Formula & Symmetry & Case & Method & Result \\
\hline
CrNbCN & P3m1 & - & MACE-MPA-0 (machine-learned potential) & bulk modulus B 268 GPa \\
Zn3GeTe & Pmmm & - & PBE & DOS within ~0.2 eV of E$_F$ 0.310 states/eV per atom \\
Ni4AuCuSn2 & R-3m & - & LDA (VWN) & DOS within ~0.2 eV of E$_F$ 0.508 states/eV per atom \\
RbYCdN$_2$ (rubidium yttrium cadmium nitride) & P222 & (100)-plane biaxial strain: +2.4% & PET-OMAD-S (machine-learned potential) & average volume per atom 25.1 Å³/atom \\